4H-SiC, Al(Si), 4H polytype, charge 0, spin 1/2, on the hexagonal site of Si, about C1 symmetry, nucleus: C with 3 Si at 1.85 to 1.86 Å and 1 Al at 2.01 Å, with the most spin
functional: HSE06 hybrid DFT
remark: the cell is far too small for this state; sensitive to the k-mesh; rough, as it's sensitive to the k-mesh
¹³C hyperfine tensor eigenvalue with the smallest absolute value: -2.68 MHz
principal ¹³C hyperfine coupling constant of intermediate magnitude: -2.71 MHz
largest-magnitude principal value of the ¹³C hyperfine tensor: 33.3 MHz
core-polarization contribution to the ¹³C isotropic hyperfine coupling constant: -13.9 MHz

monoclinic HfO2 [P2_1/c], P(Hf), ground-state structure at each charge state q
functional: HSE06 hybrid DFT
remark: not checked against measurements
relaxation volume in charge state -1 with the Fermi level at the valence band maximum: 5.7 Å^3
relaxation volume of the defect with charge -1, electron chemical potential at the CBM: 5.7 Å^3
change in formation energy per unit tensile biaxial strain in the (001) plane for charge state -1 with the Fermi level at the valence band maximum: -78 meV/%
strain coefficient of the formation energy for uniaxial stress along [100], tension positive, charge state q = -1, EF = VBM: -109 meV/%

thermal ALD of IrSi on Si-terminated IrSi(011) (axes b < a < c) from IrCl3, then SiH3N(CH3)2, doses: 10 Pa for 2 s then 100 Pa for 10 s, with 5 s purges
functional: a mean-field microkinetic model on r2SCAN+rVV10//rev-vdW-DF2 (worse than guessing on published processes)
remark: this model missed its lab check; growth from the precursor alone may be false; some by-products' volatility is assumed; saturation is unsure, as dense layers rebuild the surface; unlimited, CVD-like growth from an endless supply of gas, off the film's composition; the amount may depend on the film's assumed reach
net growth per cycle of iridium at a deposition temperature of 300 °C: 40 atoms/nm²
net growth per cycle of silicon at a deposition temperature of 300 °C: 66 atoms/nm²

gas-phase reaction CH3NCHC(CH2)OH → CH3NCHCCH + H2O
functional: CCSD(T)//PBE0-D3(BJ)
remark: the same calculation in ωB97M-V missed its lab check on main-group barriers
ΔH‡(298 K), single step: 342.4 kJ mol⁻¹

H_O (one H on an O site) in amorphous InGaZnO4, mean over the 4 sites having 3 In and 1 Ga as neighbours
functional: HSE06 hybrid DFT
remark: a learned potential made the glass; not checked against measurements; the RPA puts such levels lower in energy; leaves out sites that trap nothing; some of its traps are shallow in r2SCAN, and may ionise in a larger cell
transition level ε(−/+) measured down from the CBM: -0.99 eV
energy separation EC − ET for the +1/-1 transition, each charge state having made any downhill hop: -1.15 eV

H-covered Ge(001)-2×1, with its top layer of Si, band of the Si-H stretch of SiH2 bonded to two Ge (4 modes per cell) at the reacting site before the step H* + H* → H2(g) (with both atoms from the first of two neighbouring top atoms that aren't dimerised (SiH-H and SiH-H); each site atom also has an outer H), 2.6 nm² cell
functional: DFT (PBEsol)
mean bond length ⟨r⟩ of the stretching bonds: 1.506 Å

gaseous Rh(Me-amd), name: (N,N'-dimethylacetamidinato)rhodium
functional: binary-encounter-Bethe (BEB) theory on Hartree-Fock orbitals with an ωB97M-V threshold
remark: not checked against measurements; Hartree-Fock's electronic state may differ from DFT's; a ground state's spin is unsure
50 eV total electron ionisation (EI) cross-section: 19.9 Å²
70 eV total electron ionisation (EI) cross-section: 21.1 Å²
100 eV total electron ionisation (EI) cross-section: 20.7 Å²
200 eV total electron ionisation (EI) cross-section: 16.7 Å²
500 eV total electron ionisation (EI) cross-section: 9.98 Å²
1000 eV total electron ionisation (EI) cross-section: 6.09 Å²

OH-terminated amorphous Al2O3 (7.2 OH nm⁻²), Mo(CO)6 adsorbed on a full inhibitor layer of methanethiol (bound by MeSH + OH* → CH3S* + H2O; 4.5 per nm²), less one molecule per cell,, supercell area of 1.11 nm²
functional: HSE06-D3(BJ)//r2SCAN+rVV10
remark: not checked against measurements; includes a rearrangement of the surface; one patch of a glass that a learned potential made; the slab has a lower form
molecular E_ads, negative for exothermic adsorption: -0.84 eV

H2* → 2 H* on Rh(111)
functional: harmonic transition-state theory on rev-vdW-DF2
remark: this method missed its lab check on barriers; it probably has a faster way to split
log10 of the site-normalized backward rate constant in s⁻¹ at unit coverages, 300 °C: 8.9
log10 of the reactive sticking coefficient at 300 °C: 0.0

2H-MoS2, Sc(Mo), each chemical potential set to the energy per atom of the pure element
functional: HSE06 hybrid DFT
remark: a hybrid suits this metal reservoir poorly; not checked against measurements
formation energy for EF in the middle of the band gap: -0.23 eV
favored charge state for the Fermi level at the gap center: -1 e
charge-state -1 formation energy (EF at the VB maximum): 0.50 eV
charge-state -2 formation energy (EF at the VB maximum): 1.39 eV

the aqueous cleavage of the Si-O bond of Si(OH)2-O in the ring Si(OH)2O(SiH2O)2 (a cluster model of strained SiO2) by OH⁻, 3 further explicit waters, etchant at 1 mol/L, an alternative to the lowest path found, associative path
functional: ωB97M-V/SMD//B3LYP-D4
remark: this method missed its lab check
activation free energy at 25 °C (largest rise from the reactants or any earlier minimum): 66.6 kJ mol⁻¹

Pt2LuSi2 [I4/mmm], r²SCAN geometry
functional: r2SCAN + Boltzmann transport with a constant mean free path
remark: this method missed its lab check; a component's sign depends on the scattering that is assumed
initial slope dρ_H/dB of the ordinary Hall resistivity for B ∥ a at 295 K (negative if electron-like): 1.94 ×10⁻¹⁰ m³/C
RH (ordinary, B → 0, B ∥ c, T = 295 K, negative if electron-like): 0.306 ×10⁻¹⁰ m³/C
orientation-averaged normal Hall coefficient at 295 K (low field, negative for n-type conduction): 1.40 ×10⁻¹⁰ m³/C